Simulation summary

| crystal | symmetry | theory | result |
|---|---|---|---|
| BiInS2 | R-3m, #166 | HSE06+SOC | intrinsic electron or hole concentration at 300 K 2.8e+21 cm^-3; intrinsic electron or hole concentration at 600 K 2.8e+21 cm^-3; intrinsic electron or hole concentration at 900 K 2.9e+21 cm^-3 |
| Sr3Si2As4 | C2/c | HSE06+SOC | intrinsic electron or hole concentration at 900 K 1.2e+16 cm^-3 |